Formula  Case  Method  Remark  Areal density of contacts from the film's O to the electrode's Ti [per nm²]  Shortest length of contacts from the film's O to the electrode's Ti [Å]  Mean length of contacts from the film's O to the electrode's Ti [Å]  Areal density of contacts from the film's Hf to the electrode's Ti [per nm²]  Shortest length of contacts from the film's Hf to the electrode's Ti [Å]  Mean length of contacts from the film's Hf to the electrode's Ti [Å]
ferroelectric Pca2_1 Hf₀.₅Zr₀.₅O₂(001) film sandwiched between Ti-terminated TiN(111) electrodes under short-circuit conditions  8 cation planes thick, ordered alloy, rock-salt TiN strained to fit the film, abrupt single-domain model, polarization counted from cubic fluorite, with W in place of the metal of the electrode's first plane at its top interface, polarized away from the top interface, at the interface that the polarization points toward  r²SCAN+rVV10  not checked against measurements; the film became distorted at an interface; the film reconstructed here  22.7  2.09  2.18  12.6  2.87  3.28